First-principles data

compound & method & TS Mo···F distance (bond cleavage) [angstrom] & transition-state imaginary-mode wavenumber with immobile slab atoms, sign dropped [cm⁻¹] & transition-state net Bader charge of the adsorbate [e] & change in forward activation energy on including zero-point energy [eV] \\
\hline
elementary step MoO2F* + * → MoO2* + F* on Mo(321) & rev-vdW-DF2 & 2.58 & 152 & -2.13 & -0.02 \\